ScCrC2 [P63/mmc], (0001) surface, ending in half a plane of Sc over C / DFT (r2SCAN) / direction-averaged surface stress (tensile positive): 3.5 N/m
LaRuBN(001) surface [P4/nmm], terminated by N over La / DFT (r2SCAN) / direction-averaged surface stress (tensile positive): 3.0 N/m
NdMgGa(10-10) surface [P-62m], terminated by Nd over Ga / DFT (r2SCAN) / direction-averaged surface stress (tensile positive): 0.8 N/m
Ta5Sb4(110) surface [I4/m], terminated by Sb over Ta / DFT (r2SCAN) / direction-averaged surface stress (tensile positive): 0.0 N/m
dipotassium dimolybdate (K2Mo2O7) [P-1], (001) surface, terminated by O over K / DFT (r2SCAN) / direction-averaged surface stress (tensile positive): 0.5 N/m
L12 LaPd3(110) surface [Pm-3m], terminated by half a layer of Pd over LaPd / DFT (r2SCAN) / direction-averaged surface stress (tensile positive): 1.2 N/m
CdGa4As4Se [R3m], (11-20) surface, ending in CdGa4As4Se over CdGa4As4Se / DFT (r2SCAN) / direction-averaged surface stress (tensile positive): 0.7 N/m
MoAl12(100) surface [Im-3], terminated by 4 Al over MoAl4 / DFT (r2SCAN) / direction-averaged surface stress (tensile positive): 0.8 N/m
AgCuNi2F8 [Cmmm], (110) surface, ending in half a plane of AgCu over 2 F / DFT (r2SCAN) / direction-averaged surface stress (tensile positive): -0.3 N/m
TbRh2Si2 [I4/mmm], (103) surface, ending in Rh over Si / DFT (r2SCAN) / direction-averaged surface stress (tensile positive): 0.1 N/m
chalcopyrite silver thioaluminate(110) surface [I-42d], terminated by S over AgAl / DFT (r2SCAN) / direction-averaged surface stress (tensile positive): 0.5 N/m
Mg3W2Al18 [Fd-3m], (110) surface, ending in half a plane of Al over half a plane of MgW, 2 Al, 2 Al, half a plane of Al and Mg2WAl4 / DFT (r2SCAN) / direction-averaged surface stress (tensile positive): 2.0 N/m
YNiSi3 [Cmmm], (010) surface, ending in 2 Si over Ni / DFT (r2SCAN) / direction-averaged surface stress (tensile positive): 3.0 N/m
NiSc7Br12(11-20) surface [R-3], terminated by Br over Br, Br and Sc / r²SCAN+rVV10 / direction-averaged surface stress (tensile positive): 0.0 N/m
ScFeB4(100) surface [Pbam], terminated by B (out of ScFeB) over B, ScFe (out of ScFeB) and B / DFT (r2SCAN) / direction-averaged surface stress (tensile positive): 1.1 N/m
SrMgPdSn2(100) surface [P4/nmm], terminated by SrMgPdSn2 over SrMgPdSn2 / DFT (r2SCAN) / direction-averaged surface stress (tensile positive): 0.6 N/m